Calculated properties

1. Ge DB backed by three O atoms near the Ge(001)/GeO₂ interface, 3.7 Å into the amorphous GeO2 from interface 2, total charge 0, reaction: Ge-H + NH3 → Ge-NH2 + H2: r2SCAN + transition-state theory with a kT/h prefactor (remark: one path at one site in one model; the bonds that change differ from those named; more than one step, with one saddle converged; the products have a lower arrangement; not checked against measurements) log10 of the ZPE-corrected reverse rate constant in s⁻¹ at 125 °C -0.8, log10 of the ZPE-corrected reverse rate constant in s⁻¹ at 400 °C 5.0
2. the aqueous oxidation of the Si-Si bond of SiH(OH)-Si on an edge of a ten-atom cage cut from silicon and capped with H, as on a (100) face (a cluster model of silicon) by H2SO5, 3 further explicit waters, etchant at 1 mol/L, its parts already together, multistep oxidation: LC-ωPBE-D3(BJ)/SMD//B3LYP-D4 (remark: this method missed its lab check) complexation free energy at 25 °C (reactant complex minus separated reactants) 16.1 kJ mol⁻¹, ΔG‡(TS1) relative to separated reactants (Si–O formation + 2 H transfers, 25 °C) 103.5 kJ mol⁻¹, Gibbs free energy of the intermediate (adduct) relative to the separated reactants at 25 °C 95.9 kJ mol⁻¹, second transition-state free energy at 25 °C for silicon–oxygen bond formation with hydrogen transfer and cleavage of the Si–Si and O–O bonds, referenced to infinitely separated reactants 116.2 kJ mol⁻¹, Gibbs free energy change from the separated reactants to the product complex at 25 °C -478.9 kJ mol⁻¹
3. β-Ga₂O₃ (C2/m), C–Li defect pair (C(O)–Liᵢ), charge 0, spin 1/2, on the O site with 4 Ga at a mean 2.01 Å, about C1 symmetry, nucleus: Ga with 3 O at 1.82 to 1.94 Å, 1 C at 1.92 Å and 1 Li at 2.33 Å, 1.92 Å from the atom with the most spin: DD-PBE0 on HSE06 geometries (remark: this charge is never the stable one) N↑ − N↓ in the atom's Voronoi cell 0.006 electrons
4. reaction BH₂(NiPr₂)(g) → BH₂(g) + NiPr₂(g): B2GP-PLYP-D3(BJ)//ωB97X-D3(BJ) (remark: not checked against measurements) dissociation energy at 0 K 5.52 eV
5. clean (111) surface of silver, Cl atom (in ClMoO2; bonded to Mo) of the adsorbed product of the step MoO2Cl2 → MoO2Cl* + Cl*, coverage 0.87 per nm²: r2SCAN on r2SCAN+rVV10 geometries (remark: the product may have lower forms) ground-state Bader charge of Cl -0.51 e, final-state Bader charge of Cl, including the core-hole charge 0.03 e, Bader electrons gained by the adsorbate upon core-hole creation (overestimates the charge transfer) 0.81
6. diffusion of the Ta vacancy along the (11-21) twin boundary in WC-type TaN: DFT-PBEsol (remark: not checked against measurements) energy barrier to migration along [11̄00] 2.47 eV, energy barrier to migration along [112̄6̄] 2.47 eV, migration barrier along the easiest direction, referenced to bulk 0.60 eV, migration barrier in the easiest direction minus the bulk's, plus the segregation energy -0.43 eV
7. C₂H₄ on Al/Cu-terminated η2-CuAl(001) (axis setting b < c < a): RPBE//rev-vdW-DF2 (remark: the same calculation in rev-vdW-DF2 missed its lab check on binding energies) harmonic Gibbs free energy of adsorption at 10 Pa and 200 °C 0.42 eV, harmonic Gibbs free energy of adsorption at 10 Pa and 300 °C 0.67 eV, harmonic Gibbs free energy of adsorption at 10 Pa and 400 °C 0.92 eV
8. clean (110) surface of molybdenum, C atom (bonded to 3 H and N; one of 2 alike) of intact adsorbed SiH3(NMe2), coverage 0.89 per nm²: r2SCAN+rVV10 (remark: at best metastable, as a reacted form is lower) minimum bond distance r_min(C–H) 1.09 Å, d_max(C–H) 1.10 Å, d_C-N 1.47 Å, height above the topmost non-hydrogen atom of the adsorbate-free surface 3.1 Å
9. amorphous InZnO_x (In/Zn = 2/1), In atom (bonded to 6 O at 2.10 to 2.28 Å), defect-free, quenched sample 6: DFT (r2SCAN) (remark: such values missed their lab check, which had only other elements; a learned potential made the glass) ¹¹⁵In quadrupolar coupling constant C_Q 88 MHz, η (EFG) 0.84
10. gas-phase addition Mo((CH3)3CN)2(N(CH3)2)2 + HCl → Mo((CH3)3CNH)((CH3)3CN)(N(CH3)2)2Cl: ωB97M-V//ωB97X-D3(BJ) Eckart tunnelling correction κ for the highest-energy TS at 100 °C 1, Eckart tunnelling correction κ for the highest-energy TS at 200 °C 1, Eckart tunnelling correction κ for the highest-energy TS at 300 °C 1, Eckart tunnelling correction κ for the highest-energy TS at 400 °C 1
11. AlH(CH₃)₂* → AlH(CH₃)* + CH₃* on Al/Ni-terminated NiAl(110) with 22.4 Ni/nm² preadsorbed, 0.94 nm² cell: RPBE//rev-vdW-DF2 (remark: the surface itself rearranges; the program warned about an electronic state; the layer rearranges into a higher form than its reference, and a lower one may exist; an adsorbed state may be short-lived; it may split as it lands) E_a from the adsorbed reactant 0.87 eV
12. hexagonal La2O3 (P-3m1), Ge on La's site, charge 0, spin 1/2, about C3v symmetry, nucleus: La with 7 O at 2.35 to 2.67 Å, 3.48 Å from the atom with the most spin, mean of 3 alike: DD-PBE0 on HSE06 geometries (remark: this charge is never the stable one; the isotropic part lacks core polarization) ¹³⁹La Fermi contact hyperfine coupling 16.1 MHz, axial component T of the ¹³⁹La A-tensor (A∥ = a_iso + 2T) 0.69 MHz
13. 6-atom nickel cluster supported on monolayer PtSe₂ in the 1T phase, unreacted with the surface: r2SCAN+rVV10 (remark: this method missed its lab check; a larger cell may hold a lower, longer shape; rests on an intact structure that is metastable against reacting with the surface; the flat form isn't level) ΔE(upright or heaped − flat-lying) -0.48 eV
14. Si2Cl6 adsorbed on Si-terminated CoSi2(111) precovered with 5.4 Co per nm², 1.12 nm² cell: optB88-vdW//rev-vdW-DF2 (remark: the same calculation in rev-vdW-DF2 missed its lab check on clean surfaces; it binds differently on the clean surface) ΔE_ads relative to the clean surface (positive = weaker adsorption) -0.58 eV
15. substrate-free ZrO₂ film with a thickness of 6 cation layers, cut parallel to the (010) plane of the polar Pca21 crystal, polar axis c, 2×1 cell, bare, doped with 2 N for O and 1 O vacancy per 54 Å² cell, dopants in the middle layers: LDA on r2SCAN+rVV10 geometries (remark: not checked against measurements; includes a rearrangement of a face) dissolution energy of N from NH₃ with formation of H₂O 2.626 eV per N, absolute change on doping in the vacuum-level difference between the two faces 0.01 eV
16. gaseous C2H5I, name: iodoethane: binary-encounter-Bethe (BEB) theory on G0W0 levels//ωB97X-D3(BJ) (remark: not checked against measurements) electron-impact ionisation rate coefficient for Maxwellian electrons at kT = 2 eV 5.2e-16 m³/s, electron-impact ionisation rate coefficient for Maxwellian electrons at kT = 3 eV 3.7e-15 m³/s, electron-impact ionisation rate coefficient for Maxwellian electrons at kT = 5 eV 2.1e-14 m³/s, electron-impact ionisation rate coefficient for Maxwellian electrons at kT = 10 eV 9.4e-14 m³/s
17. Ta_5 on clean RuAl(110), lowest heaped or upright form: DFT-PBEsol shortest Ta-Ta distance in the cluster 2.67 Å, minimum distance to surface Ru atoms 2.48 Å, net atomic charge summed over the cluster, Bader method 1.05 e, Hirshfeld-partitioned net spin moment on the supported cluster 0.0 μ_B, cluster–substrate binding energy excluding the relaxation of the detached cluster (positive = bound) 18.08 eV
18. β-Si3N4(0001) with 6.0 NH2 and 6.0 NH per nm², band of the wag of NH2 bonded to Hf and Si (mixed with the twist of NH2 bonded to Hf and Si; the highest in wavenumber of 4 such; one mode per cell) at the reacting site after the step N-H* + HfBr4 → N-HfBr3* + HBr, 1.5 nm² cell: r2SCAN+rVV10 (remark: the product may have lower forms) contribution of the assigned motion to the band 46 %
19. rs-ZnO (16-f.u. supercell, 4 Zn replaced with Be), one quasi-random cell, stress-free, space group P1, pseudocubic axes a ≤ b ≤ c: DFT-PBEsol (remark: not checked against measurements; the rock-salt cell is probably only metastable; the rock-salt cell is far from its ideal form; functionals give different forms of the rock-salt cell) unit-cell dimension a 4.076 Å, cell parameter along the b axis 4.225 Å, unit-cell edge length c 4.744 Å, V/f.u. 20.42 Å^3, max. cell-angle deviation from 90° 1.3 deg
20. polar o-HfO₂ co-doped on the cation sublattice with Sc (12.5%) and W (6.25%), stress-free, one quasi-random Hf26Sc4W2O64 cell, uniform polarization reversal with the polar and spacer layers swapping roles: DFT (r2SCAN) (remark: not checked against measurements) reaction energy of polarization switching, E_final − E_initial, without dopant rearrangement -3.1 meV per formula unit, P_s = ΔP/2 along the c axis 47.1 μC/cm2
21. orthorhombic RhSi (Pnma), substitutional Re impurity at the Rh site (Re(Rh)), rich limits set by the pure elements or spontaneous vacancies, ignoring other compounds: optB86b-vdW on r2SCAN geometries (remark: not checked against measurements) defect formation energy of dissolved Re, Rh-rich chemical potentials, bulk Re reference 1.59 eV, defect formation energy of dissolved Re, Si-rich chemical potentials, bulk Re reference 0.02 eV
22. iPrOH adsorbed on fluorinated monoclinic HfO2(001), with 7.6 bridging F per nm², coverage 0.95 per nm², intact: ωB97M-V//r2SCAN+rVV10 (remark: not checked against measurements; one of several forms of this termination; the surface is metastable, as it has a lower form) electronic adsorption energy ΔE_ads, exothermic negative -1.70 eV
23. 4H-SiC, S–N defect pair (S(C)–Nᵢ), 4H polytype, charge 0, spin 1/2, on the hexagonal site of C, about C1 symmetry, nucleus: C with 4 Si at 1.88 to 1.89 Å, 3.58 Å from the atom with the most spin: hybrid DFT (HSE06) (remark: this charge is never the stable one) ¹³C hyperfine A-tensor eigenvalue closest to zero 26.8 MHz, intermediate-magnitude principal value of the ¹³C hyperfine tensor 27.0 MHz, A(¹³C) principal value (largest in magnitude) 27.5 MHz, core-polarization contribution to the ¹³C isotropic hyperfine coupling constant 0.80 MHz
24. short-circuited capacitor of tetragonal P4mm PbTiO₃ (001) between a SrO-terminated SrRuO₃(001) bottom electrode and a SrO-terminated SrMoO₃(001) top electrode, 17 cation planes thick, ending in TiO2, cubic perovskite SrRuO3 and cubic perovskite SrMoO3 strained to fit the film, abrupt single-domain model, polarized away from the top interface, planes counted from the interface that the polarization points away from: r2SCAN+rVV10 (remark: not checked against measurements) Fermi-level density of states of cation layer 13 0.18 per eV per cation, Fermi-level density of states of cation layer 14 0.0035 per eV per cation, Fermi-level density of states of cation layer 15 0.41 per eV per cation, Fermi-level density of states of cation layer 16 0.0050 per eV per cation, Fermi-level density of states of cation layer 17 0.29 per eV per cation
25. amorphous InZnO_x (In/Zn = 1/5), Zn atom (bonded to 4 O at 1.94 to 2.01 Å), defect-free, quenched sample 4: DFT (r2SCAN) (remark: such values missed their lab check; a learned potential made the glass) C_Q(⁶⁷Zn) 21.6 MHz, η (EFG) 0.24
26. amorphous oxide with a metal composition of In:Ga:Zn = 1:3:6, Zn atom (bonded to 4 O at 1.92 to 2.16 Å), defect-free, quenched sample 5: DFT (r2SCAN) (remark: such values missed their lab check; a learned potential made the glass) C_Q(⁶⁷Zn) 31.7 MHz, η (EFG) 0.20
27. perovskite BaZrO₃:Al,Ta (1 Al_Zr + 1 Ta_Zr per 8 f.u.), lowest arrangement found, stress-free, space group Pm-3m, pseudocubic axes a ≤ b ≤ c: PBEsol on r2SCAN+rVV10 geometries (remark: this method missed its lab check) high-frequency dielectric constant along a 4.94, b-axis optical permittivity 4.94, ε^∞_cc 4.94
28. gaseous SeO, name: selenium monoxide: binary-encounter-Bethe (BEB) theory on G0W0 levels//ωB97X-D3(BJ) (remark: this method missed its lab check) peak electron-impact total ionization cross section (TICS) 5.32 Å²
29. cubic Y₂O₃ (Ia3̄), Si–vacancy defect pair (Si(Y)–Va(O)), charge +1, on the Y site with 6 O at 2.25 to 2.33 Å, atom: Si with 3 O at 1.73 to 1.74 Å, part of the defect: DFT (r2SCAN) ground-state Bader charge of Si 1.79 e
30. solid Y(C13H28N3)(C5H5)2 (C13H28N3 has SMILES CC(C)N=C([N-]C(C)C)N(C(C)C)C(C)C), molecular crystal, space group P21/c, 4 formula units per primitive cell: rev-vdW-DF2 ρ_calc 1.313 g cm⁻³, unique-axis cell parameter 29.647 Å
31. tetragonal SiO₂ (P4₂/mnm), rutile-type structure, in tension along [110], other stresses relaxed: DFT (r2SCAN) separation of the silicon–oxygen neighbours most extended by the load at 0% applied tensile strain 1.813 Å, separation of the silicon–oxygen neighbours most extended by the load at 1% applied tensile strain 1.835 Å, separation of the silicon–oxygen neighbours most extended by the load at 2.5% applied tensile strain 1.870 Å
32. Si(111), with one H on each top Si atom, ordered monolayer of the alkene C8H3F5 (Si-H* + R-CH=CH2 → Si-CH2CH2R*, R = pentafluorophenyl), 2.61 molecules per nm², 1 per cell: BEEF-vdW on rev-vdW-DF2 geometries (remark: not checked against measurements) reaction energy per molecule relative to the uncoated surface and gas-phase molecules (negative = favorable) -1.51 eV